Simulation summary

crystal & functional & remark & log10 of the upper limit to the rate constant in s⁻¹ at 300 °C in 100 Pa of N$_{2}$ \\
\hline
gas-phase reaction Al(CH3CH(CH3)O)I2 → Al(CH3CHO)I2 + CH3 & a collision-limit estimate on CCSD(T)//PBE0-D3(BJ) with Lindemann falloff & not checked against measurements & -14.2 \\
gas-phase reaction SiBr2I2 → SiBrI2 + Br & a collision-limit estimate on CCSD(T)//PBE0-D3(BJ) with Lindemann falloff & not checked against measurements & -15.7 \\